Calculated properties

Crystal, Case, Functional, Remark, ΔE_seg from a substitutional site in bulk IrAl (negative = attractive) [eV]
Ni→Ir substitution (Ni in place of Ir) at the Σ3 (112)[1-10] symmetric tilt GB in CsCl-structure IrAl, "solute at the Ir site with the most free volume, 1 atom per 0.88 nm²", r2SCAN meta-GGA, not checked against measurements, 0.43